Simulation summary

## SbNOF6 in Pa-3, #205
r2SCAN+rVV10 results
net magnetization: 0.00 Bohr magnetons per atom

## TlTiVO5 in Pnma, #62
r2SCAN+U results
net magnetization: 0.00 Bohr magnetons per atom

## CoNi2Cu in R-3m, #166
r2SCAN results
remark: the magnetic order is undecided
net magnetization: 0.80 Bohr magnetons per atom

## GaAl4P5 in Imm2, #44
HSE06 results
net magnetization: 0.00 Bohr magnetons per atom

## TlAu3S2 in Ima2, #46
r2SCAN results
net magnetization: 0.00 Bohr magnetons per atom

## BiAsSe2S in R3m, #160
rev-vdW-DF2 results
net magnetization: 0.00 Bohr magnetons per atom

## Li2Ta2OSF8 in P4/n
r2SCANh results
net magnetization: 0.00 Bohr magnetons per atom

## Sr3Bi2O6 in R3c, #161
r2SCANh results
net magnetization: 0.00 Bohr magnetons per atom

## PbCdSiSe4 in Fdd2, #43
r2SCAN+rVV10 results
net magnetization: 0.00 Bohr magnetons per atom

## MoAl2 in P6_222, #180
r2SCAN results
net magnetization: 0.00 Bohr magnetons per atom

## rock-salt YSb in Fm-3m
r2SCAN results
net magnetization: 0.00 Bohr magnetons per atom

## As2Te2Se in R-3m, #166
HSE06+D3 results
net magnetization: 0.00 Bohr magnetons per atom